DFT results

compound & space group & case & method & remark & fault energy [mJ/m²] \\
\hline
gallium nitride & No. 186 & IDB* inversion domain boundary on (10$\bar{1}$0), n-type, carrier concentration 10×10²⁰ cm⁻³ & HSE06 on r2SCAN geometries & not checked against measurements; the cell has little or no gap & 314 \\